{"compound": "InCuHfSe3", "space_group": "Cmcm", "system": "Cd substituting for In, 1 in 6", "method": "HSE06", "calculated widest gap near the Fermi level [eV]": 0.518, "calculated gap between filled and empty levels [eV]": 0.000}
{"compound": "orthorhombic ScPoBr", "space_group": "Pmmn", "method": "HSE06+D3(BJ)", "calculated widest gap near the Fermi level [eV]": 0.783, "calculated gap between filled and empty levels [eV]": 0.783}